Computed values

r²SCAN predicts that orthorhombic intermetallic Sc₂Pd₅Zn (Pbam) has an imaginary part of the interband dielectric function at 0.5 eV of 29, an imaginary part of the interband dielectric function at 0.75 eV of 22, an imaginary part of the interband dielectric function at 1 eV of 29, an imaginary part of the interband dielectric function at 1.25 eV of 33, an imaginary part of the interband dielectric function at 1.5 eV of 33 and an imaginary part of the interband dielectric function at 2 eV of 32. r²SCAN gives orthorhombic intermetallic La₃Cu₃Zn₈ (Immm) an imaginary part of the interband dielectric function at 3 eV of 9.0 and an imaginary part of the interband dielectric function at 5 eV of 7.6.